Simulation summary

| compound | symmetry | functional | remark | result |
|---|---|---|---|---|
| CuAu-ordered InGaP2 | P-4m2 | r2SCAN meta-GGA | signs depend on the cell's orientation | SHG tensor component d31 -57.5 pm/V |
| SnO | Pca2_1 | r2SCAN meta-GGA | signs depend on the cell's orientation | SHG tensor component d33 10.4 pm/V; SHG tensor component d31 -1.64 pm/V; SHG tensor component d32 0.18 pm/V |
| Cd5SeS4 | R3m | r2SCAN meta-GGA | signs depend on the cell's orientation | SHG tensor component d33 21.4 pm/V; SHG tensor component d22 -14.4 pm/V; SHG tensor component d31 -8.95 pm/V |
| Fe2SeS3 | Pm | r2SCAN meta-GGA | signs depend on the cell's orientation | SHG tensor component d11 20.3 pm/V; SHG tensor component d31 14.4 pm/V; SHG tensor component d13 13.3 pm/V; SHG tensor component d12 11.8 pm/V; SHG tensor component d32 9.65 pm/V; SHG tensor component d33 -5.24 pm/V |
| SnBa4S5 | I4 | r2SCAN meta-GGA | signs depend on the cell's orientation | SHG tensor component d33 6.49 pm/V; SHG tensor component d31 3.67 pm/V |
| TaTeO5 | P1 | r2SCAN meta-GGA | signs depend on the cell's orientation | SHG tensor component d12 10.8 pm/V; SHG tensor component d13 7.59 pm/V; SHG tensor component d23 6.90 pm/V; SHG tensor component d11 5.99 pm/V; SHG tensor component d31 -5.55 pm/V; SHG tensor component d16 3.65 pm/V |
| BeZnTe2 | Pmn2_1 | r2SCAN meta-GGA | signs depend on the cell's orientation | SHG tensor component d32 26.0 pm/V; SHG tensor component d31 -24.0 pm/V; SHG tensor component d33 -0.48 pm/V |
| CaLaAl3O7 | Cmm2 | r2SCAN meta-GGA | signs depend on the cell's orientation | SHG tensor component d32 -0.21 pm/V; SHG tensor component d31 0.17 pm/V; SHG tensor component d33 0.09 pm/V |
| Cd7HgTe8 | F-43m | r2SCAN meta-GGA | signs depend on the cell's orientation | SHG tensor component d14 -102 pm/V |
| CsSmSiS4 | P212121 | r2SCAN meta-GGA | signs depend on the cell's orientation | SHG tensor component d14 -0.70 pm/V |
| SrBaSi4O4N4 | P1 | r2SCAN meta-GGA | signs depend on the cell's orientation | SHG tensor component d12 -0.33 pm/V; SHG tensor component d32 0.32 pm/V; SHG tensor component d14 0.03 pm/V; SHG tensor component d11 -0.02 pm/V |
| AlGaCu2Te4 | I-4 | r2SCAN meta-GGA | signs depend on the cell's orientation | SHG tensor component d14 104 pm/V; SHG tensor component d31 -1.44 pm/V |